First-principles data

Formula; Case; Functional; Remark; Surface stress along the cell's 4.88 Å edge (positive if tensile) [N/m]; Surface stress perpendicular to the cell's 4.88 Å edge (positive if tensile) [N/m]; Magnitude of the shear surface stress along the cell's 4.88 Å edge [N/m]
free-standing α-PbO2-type (Pbcn) TiO2(100) slab with 6 cation layers; 1 adsorbed HF per face per 27 Å² surface unit cell, indices based on a 4.5 × 5.5 × 4.9 Å unit cell; r2SCAN+rVV10; not checked against measurements; -3.46; -0.83; 0.00